Q: What does DFT-LDA give for Ba4N2HI (R-3m)?
A: The volume per atom is 25.8 A^3/atom.